Calculated properties

r2SCAN+rVV10//rev-vdW-DF2 run on Cu(CH3N(CH3)CH2C(CH3)O) adsorbed on Al-terminated θ-CuAl2(001) (remark: the same calculation in rev-vdW-DF2 missed its lab check) finished: ΔEf (vs. Cu(s), CH4(g), H2O(g), NH3(g), H2(g)) = 3.72 eV
rev-vdW-DF2 run on reaction Ta((CH3)3CN)* → TaN* + CH3C(CH3)CH3* on N-terminated ε-TaN(10-11) (remark: this method puts whole depositions too far uphill) finished: reaction energy with each species adsorbed separately = -0.71 eV